Calculated properties

formula & symmetry & system & functional & remark & result \\
\hline
IrSi & Pnma & Ar migration by the interstitial mechanism, on the way Ar takes a site of Si and pushes that atom out, at the highest saddle for diffusion along [010], Ar next to 3 Ir and 4 Si, host Si displaced off the lattice sites & r2SCAN & - & q$_{Bader}$(Ar) -0.11 e; Ar Bader volume 14.6 Å^3 \\
vitreous Y$_2$Si$_2$O$_7$ & - & one Ar atom, most stable site in a single supercell, center 2.56 Å from the nearest unperturbed host atom, shortest guest–host distance d(Ar–O) = 2.74 Å, static & r2SCAN+rVV10 & a learned potential made the glass & net atomic charge on Ar (Bader) -0.02 e; maximum atomic displacement of the glass 0.21 Å; energy cost of deforming the glass 0.15 eV \\
cubic palladium (Pd) & Fm$\bar{3}$m, #225 & argon interstitial, secondary low-lying site, Ar bonded to 6 Pd, Pd sublattice distorted off its ideal sites, 1.38 Å from the nearest unrelaxed Pd site & r2SCAN & run without spin, though r2SCAN would give the crystal moments & q$_{Bader}$(Ar) -0.08 e; Ar Bader volume 13.0 Å^3 \\
PtAl2 & Fm-3m & interstitial Ar, most stable site, Ar takes a site of Pt and pushes that atom out, Ar next to 8 Al and 1 Pt, host Pt displaced off the lattice sites & r2SCAN & - & q$_{Bader}$(Ar) -0.20 e; Ar Bader volume 22.2 Å^3 \\
orthorhombic dinickel silicide (Ni$_2$Si) & Pnma, #62 & argon interstitial, another low site, Ar takes a site of Si and pushes that atom out, Ar next to 10 Ni and 1 Si, host Si/Ni displaced off the lattice sites, 0.21 Å from the nearest ideal Si site & r2SCAN & - & q$_{Bader}$(Ar) -0.18 e; Ar Bader volume 13.3 Å^3 \\